{"compound": "Ce-substituted Hf₀.₅Zr₀.₅O₂ (monoclinic, P21/c) with a Ce cation fraction of 6.25%", "system": "epitaxial constraint: polar phase (001), biaxial strain +3%, orientation of lowest energy for this phase, 1 SQS, Hf₁₅Zr₁₅Ce₂O₆₄", "method": "r2SCAN+rVV10", "effective coordination number of Ce": 6.6, "d_mean(Ce), bond length [Å]": 2.256, "effective coordination number of Hf": 6.6, "d_mean(Hf), bond length [Å]": 2.134, "effective coordination number of Zr": 6.6, "d_mean(Zr), bond length [Å]": 2.148}
{"compound": "monoclinic (P21/c) ZrO2 with Ce on 12.5% of the cation sites, with the dopants clustered on neighbouring sites", "system": "stress-free, Zr28Ce4O64 cell", "method": "r2SCAN+rVV10", "effective coordination number of Ce": 6.7, "d_mean(Ce), bond length [Å]": 2.256, "effective coordination number of Zr": 6.7, "d_mean(Zr), bond length [Å]": 2.148, "effective coordination number of O": 3.4, "d_mean(O), bond length [Å]": 2.159}
{"compound": "non-polar orthorhombic (Pbcn) HfO2 with Ce on 6.25% of the cation sites, with the dopants filling adjacent cation planes in turn, normal to the polar phase's b axis", "system": "variable-cell relaxation to zero stress, Hf₃₀Ce₂O₆₄ supercell", "method": "r2SCAN+rVV10", "effective coordination number of Ce": 5.8, "d_mean(Ce), bond length [Å]": 2.233, "effective coordination number of Hf": 5.8, "d_mean(Hf), bond length [Å]": 2.083, "effective coordination number of O": 2.9, "d_mean(O), bond length [Å]": 2.089}
{"compound": "tetragonal P42/nmc phase of Hf₀.₅Zr₀.₅O₂ with Gd (6.25% of cation sites) and Ce (3.12% of cation sites), charge-balanced by vacancies on 1.56% of the O sublattice", "system": "fully relaxed, single Zr₁₅Hf₁₄Gd₂CeO₆₃ SQS", "method": "r2SCAN+rVV10", "effective coordination number of Ce": 7.8, "d_mean(Ce), bond length [Å]": 2.319, "effective coordination number of O": 3.4, "d_mean(O), bond length [Å]": 2.161}
{"compound": "dual cation-doped m-Hf₀.₅Zr₀.₅O₂ (P21/c) with Y on 12.5% and Ce on 6.25% of cation sites and charge-compensating vacancies on 3.12% of O sites", "system": "fully relaxed, single Hf₁₃Zr₁₃Y₄Ce₂O₆₂ SQS", "method": "r2SCAN+rVV10", "remark": "the monoclinic phase is strongly distorted", "effective coordination number of Ce": 7.1, "d_mean(Ce), bond length [Å]": 2.300, "effective coordination number of O": 3.3, "d_mean(O), bond length [Å]": 2.147}
{"compound": "Ce-substituted HfO₂ (monoclinic, P21/c) with a Ce cation fraction of 3.12%", "system": "fully relaxed, single Hf₃₁CeO₆₄ SQS", "method": "r2SCAN+rVV10", "effective coordination number of Ce": 6.7, "d_mean(Ce), bond length [Å]": 2.244, "effective coordination number of Hf": 6.7, "d_mean(Hf), bond length [Å]": 2.128, "effective coordination number of O": 3.4, "d_mean(O), bond length [Å]": 2.131}
{"compound": "polar orthorhombic ZrO₂ (space group 29) with a cation-site Ce fraction of 6.25%", "system": "(001) film, -2% biaxial strain, one Zr₃₀Ce₂O₆₄ SQS", "method": "r2SCAN+rVV10", "effective coordination number of Ce": 6.7, "d_mean(Ce), bond length [Å]": 2.249, "effective coordination number of Zr": 6.8, "d_mean(Zr), bond length [Å]": 2.133, "effective coordination number of O": 3.4, "d_mean(O), bond length [Å]": 2.136}
{"compound": "polar orthorhombic Hf₀.₅Zr₀.₅O₂ (space group 29) with a cation-site Ce fraction of 12.5%", "system": "(111) film, 0% biaxial strain, one Hf₁₄Zr₁₄Ce₄O₆₄ SQS", "method": "r2SCAN+rVV10", "effective coordination number of Ce": 6.8, "d_mean(Ce), bond length [Å]": 2.271, "effective coordination number of Hf": 6.8, "d_mean(Hf), bond length [Å]": 2.138, "effective coordination number of Zr": 6.7, "d_mean(Zr), bond length [Å]": 2.149}
{"compound": "polar orthorhombic (Pca21) Hf0.25Zr0.75O2 with Ce on 6.25% of the cation sites", "system": "stress-free, one quasi-random Zr23Hf7Ce2O64 cell", "method": "r2SCAN+rVV10", "effective coordination number of Ce": 6.7, "d_mean(Ce), bond length [Å]": 2.264, "effective coordination number of Zr": 6.8, "d_mean(Zr), bond length [Å]": 2.148, "effective coordination number of Hf": 6.8, "d_mean(Hf), bond length [Å]": 2.136}
{"compound": "polar orthorhombic ZrO₂ (space group 29) with a cation-site Ce fraction of 18.8%", "system": "fully relaxed, single Zr₂₆Ce₆O₆₄ SQS", "method": "r2SCAN+rVV10", "effective coordination number of Ce": 6.8, "d_mean(Ce), bond length [Å]": 2.277, "effective coordination number of Zr": 6.7, "d_mean(Zr), bond length [Å]": 2.151, "effective coordination number of O": 3.3, "d_mean(O), bond length [Å]": 2.168}
{"compound": "tetragonal (P42/nmc) Hf0.5Zr0.5O2 with La on 12.5% of the cation sites, Ce on 6.25% of the cation sites and compensating vacancies on 3.12% of the O sites", "system": "stress-free, one quasi-random Hf13Zr13La4Ce2O62 cell", "method": "r2SCAN+rVV10", "remark": "the tetragonal cell is distorted, and is tetragonal only on average", "effective coordination number of Ce": 7.1, "d_mean(Ce), bond length [Å]": 2.309, "effective coordination number of O": 3.4, "d_mean(O), bond length [Å]": 2.173}
{"compound": "cerium-doped tetragonal-phase Hf₀.₅Zr₀.₅O₂ (P42/nmc), doping level 6.25% of cation sites", "system": "fully relaxed, single Hf₁₅Zr₁₅Ce₂O₆₄ SQS", "method": "r2SCAN+rVV10", "effective coordination number of Ce": 7.6, "d_mean(Ce), bond length [Å]": 2.292, "effective coordination number of Hf": 6.6, "d_mean(Hf), bond length [Å]": 2.141, "effective coordination number of Zr": 6.7, "d_mean(Zr), bond length [Å]": 2.159}
{"compound": "polar orthorhombic ZrO₂ (space group 29) with a cation-site Ce fraction of 3.12%", "system": "fully relaxed, single Zr₃₁CeO₆₄ SQS", "method": "r2SCAN+rVV10", "effective coordination number of Ce": 6.7, "d_mean(Ce), bond length [Å]": 2.261, "effective coordination number of Zr": 6.8, "d_mean(Zr), bond length [Å]": 2.148, "effective coordination number of O": 3.4, "d_mean(O), bond length [Å]": 2.149}
{"compound": "cerium-alloyed rutile TiO₂ containing 2 Ce in place of Ti per 8 formula units", "system": "stress-free P1 structure, one SQS configuration", "method": "r2SCAN+rVV10", "remark": "not checked against measurements; the rutile cell is partly reconstructed", "effective coordination number of Ce": 5.6, "largest deviation of Ce from its ideal lattice site [Å]": 0.53, "largest deviation of O from its ideal lattice site [Å]": 0.46}
{"compound": "Ce-doped antipolar orthorhombic Pbca Hf₀.₅Zr₀.₅O₂ with 12.5% of the cation sites occupied by Ce", "system": "fully relaxed, single Hf₁₄Zr₁₄Ce₄O₆₄ SQS", "method": "r2SCAN+rVV10", "effective coordination number of Ce": 6.8, "d_mean(Ce), bond length [Å]": 2.267, "effective coordination number of Hf": 6.9, "d_mean(Hf), bond length [Å]": 2.140, "effective coordination number of Zr": 6.8, "d_mean(Zr), bond length [Å]": 2.153}
{"compound": "Ce-doped antipolar orthorhombic Pbca ZrO₂ with 6.25% of the cation sites occupied by Ce", "system": "fully relaxed, single Zr₃₀Ce₂O₆₄ SQS", "method": "r2SCAN+rVV10", "effective coordination number of Ce": 6.8, "d_mean(Ce), bond length [Å]": 2.265, "effective coordination number of Zr": 6.8, "d_mean(Zr), bond length [Å]": 2.152, "effective coordination number of O": 3.4, "d_mean(O), bond length [Å]": 2.155}
{"compound": "Ce-doped polar orthorhombic (Pca2_1) HfO₂ with Ce on 12.5% of cation sites, the dopants filling adjacent cation planes normal to the polar phase's c axis in turn", "system": "variable-cell relaxation to zero stress, Hf₂₈Ce₄O₆₄ supercell", "method": "r2SCAN+rVV10", "effective coordination number of Ce": 6.8, "d_mean(Ce), bond length [Å]": 2.264, "effective coordination number of Hf": 6.8, "d_mean(Hf), bond length [Å]": 2.136, "effective coordination number of O": 3.4, "d_mean(O), bond length [Å]": 2.147}
{"compound": "cerium-doped tetragonal-phase HfO₂ (P42/nmc), doping level 9.38% of cation sites", "system": "fully relaxed, single Hf₂₉Ce₃O₆₄ SQS", "method": "r2SCAN+rVV10", "effective coordination number of Ce": 7.7, "d_mean(Ce), bond length [Å]": 2.300, "effective coordination number of Hf": 6.6, "d_mean(Hf), bond length [Å]": 2.143, "effective coordination number of O": 3.4, "d_mean(O), bond length [Å]": 2.157}
{"compound": "Ce-substituted Hf₀.₅Zr₀.₅O₂ (monoclinic, P21/c) with a Ce cation fraction of 3.12%", "system": "fully relaxed, single Zr₁₆Hf₁₅CeO₆₄ SQS", "method": "r2SCAN+rVV10", "effective coordination number of Ce": 6.7, "d_mean(Ce), bond length [Å]": 2.247, "effective coordination number of Hf": 6.7, "d_mean(Hf), bond length [Å]": 2.130, "effective coordination number of Zr": 6.7, "d_mean(Zr), bond length [Å]": 2.142}
{"compound": "Ce-doped antipolar orthorhombic Pbca HfO₂ with 18.8% of the cation sites occupied by Ce", "system": "fully relaxed, single Hf₂₆Ce₆O₆₄ SQS", "method": "r2SCAN+rVV10", "effective coordination number of Ce": 6.8, "d_mean(Ce), bond length [Å]": 2.268, "effective coordination number of Hf": 6.8, "d_mean(Hf), bond length [Å]": 2.141, "effective coordination number of O": 3.4, "d_mean(O), bond length [Å]": 2.157}